{"formula": "calcium metagermanate wollastonite", "sg": "P-1", "xc": "G₀W₀@r²SCAN", "offset of the lowest direct bandgap above the fundamental bandgap in one-shot GW before excitonic corrections [eV]": 0.15}